r2SCAN run on SrRuSn4 [I4/mcm] finished: per-atom electron population of the occupied Ru(4d) states = 7.7, band center ε_4d − EF of occupied Ru states = -1.95 eV, per-atom electron population of the occupied Sn(5s) states = 1.5, band center ε_5s − EF of occupied Sn states = -6.97 eV, per-atom electron population of the occupied Sn(5p) states = 2.6, band center ε_5p − EF of occupied Sn states = -2.86 eV
r2SCAN run on CsRb(BH4)2 [P-3m1] finished: energy separation ΔE to the next valence band = 0.00 eV
r2SCAN run on CrHfN₂ [R3̄m] finished: average interband ε₂ between 800 and 2500 nm = 6.4
r2SCAN run on AlBa₂InPd₆ [C2/m] finished: magnitude of e²qQ/h at the In site = 433 MHz, highest In NQR frequency = 72.0 MHz, main component Vzz of the EFG tensor at Al = -4.31 ×10²¹ V/m², Al quadrupolar asymmetry parameter ηQ = 0.05, magnitude of e²qQ/h at the Al site = 15.3 MHz, highest Al NQR frequency = 4.58 MHz